Calculated properties

formula; symmetry; theory; result
Sr8Te5Se; C2/m; DFT-r2SCAN; "mean distance from Te to its 6 nearest neighbours 3.324 Å; mean distance from Se to its 6 nearest neighbours 3.205 Å"
ordered Ba0.2Ca0.8Te0.4Se0.6; Cm, monoclinic; DFT-HSE06; "mean distance from Te to its 6 nearest neighbours 3.219 Å; mean distance from Se to its 6 nearest neighbours 3.087 Å"
ordered Y2PTe0.5Se0.5; C2/m, monoclinic; DFT-r2SCAN; "mean distance from Te to its 6 nearest neighbours 3.099 Å; mean distance from Se to its 6 nearest neighbours 3.031 Å"
Sr6Te2SeI6; C2/m, monoclinic; HSE06+D3; "mean distance from Te to its 6 nearest neighbours 3.329 Å; mean distance from Se to its 6 nearest neighbours 3.222 Å"
In4TeS; C2/m; DFT-r2SCAN; mean distance from Te to its 6 nearest neighbours 3.108 Å
CdSn5TeS5; Cm; DFT-r2SCAN; "mean distance from Te to its 6 nearest neighbours 3.113 Å; mean distance from S to its 6 nearest neighbours 2.985 Å"
SnPb5S3Te2Se; Cm, monoclinic; DFT-r2SCAN; "mean distance from Te to its 6 nearest neighbours 3.214 Å; mean distance from Se to its 6 nearest neighbours 3.048 Å"
Pb2HgSnTe4; P2/m; DFT-r2SCAN; mean distance from Te to its 6 nearest neighbours 3.193 Å